DFT results

SiO2 film on the Si(001) substrate, Si atom (bonded to 3 O at 1.61 to 1.62 Å and 1 Si at 2.32 Å; 1.4 Å from the defect's centre; 5.1 Å into the amorphous SiO2 from the interface) at an O vacancy (charge 0; 5.3 Å into the amorphous SiO2 from the interface) in a stack / DFT-HSE06 (remark: one small model of the interface) / net charge on Si from ground-state IAO population analysis: 1.43 e